Simulation summary

With PET-OMat-S+D3(BJ) (machine-learned potential), we obtain for Ga3AlP2As2 (Amm2) (-2.4% uniaxial strain along [010]) a strain-induced change in total energy of 4.599 meV/atom and a uniaxial normal stress (compression negative) of -2.942 GPa.
With AM05, we obtain for Pb$_2$ZrSnO$_6$ (P4/mmm, No. 123) a V/N of 13.9 Å³/atom.
With GW (G0W0@PBE), we obtain for RbAu$_3$Se$_2$ (P-3m1, No. 164) (-0.75% uniaxial strain along [0001]) a theoretical E$_{gap}$ of 2.38 eV.
With HSE03, we obtain for SnSi$_3$Ge$_4$ (I-42m, No. 121) (remark: doubtful: it includes the strain energy of another functional's geometry) a relative energy E$_{rel}$ (reference: I212121 ordering) of 0.680 meV/atom.
With PBE+U, we obtain for Rb$_2$Fe$_3$ZrF$_{12}$ (C2/m, No. 12) a net magnetic moment μ of 0.22 μB per atom.
With DFT (PBE), we obtain for Sn$_2$HgSeTe$_2$ (P-3m1, No. 164) (-0.5% biaxial strain in the (0001) plane) a mean density of states in a window of roughly ±0.2 eV centred on E$_F$ of 0.391 states/eV per atom and a mean in-plane stress σ$_∥$ (positive = tensile) of -0.261 GPa.
Calculations on Cu$_3$Al$_2$ (C2/m, No. 12) with PET-OMat-S (machine-learned potential) yield a V/N of 13.0 Å³/atom.
Calculations on BaCdSb$_2$ (I4/mmm, No. 139) (-1.5% biaxial strain in the (001) plane) with RPBE yield a strain-induced change in total energy of 3.511 meV/atom and a mean in-plane stress σ$_∥$ (positive = tensile) of -1.217 GPa.
Calculations on MgGePBi (R3m, No. 160) with DFT (PBE) (remark: doubtful: the k-mesh, or the interpolation on it, may be too coarse) yield a cell length c of 27.94 Å.
Calculations on MoNb$_2$CN$_2$ (P3m1, No. 156) with DFT (r2SCAN) yield a formation energy per atom of -0.73 eV atom⁻¹.
Calculations on Pb$_2$HfTiO$_6$ (Imm2, No. 44) with PBEsol+U yield a V/N of 13.2 Å³/atom.
With PET-OMAD-S (machine-learned potential), we obtain for an ultrathin sheet of W$_2$TeSe$_3$ (remark: without LO-TO splitting) a highest optical phonon frequency at Γ of 293 cm⁻¹.
Calculations on AgInAsCl (P3m1) (-1% biaxial strain in the (0001) plane) with DFT (PBEsol) yield a lowest ω$_{opt}$(Γ) (< 0 if imaginary) of 23.82 cm⁻¹.
With rVV10, we obtain for SnMoSe$_4$ (P-6m2, No. 187) a V/N of 23.9 Å³/atom.
Calculations on NdLaCo$_{10}$ (Pmmm, No. 47) (-1% biaxial strain in the (100) plane) with DFT (PBE) yield a net magnetic moment μ of 1.39 μB per atom.
Calculations on Hf$_4$CN (I-4m2, No. 119) (-0.75% biaxial strain in the (001) plane) with PET-OMat-S (machine-learned potential) yield a V/N of 16.1 Å³/atom.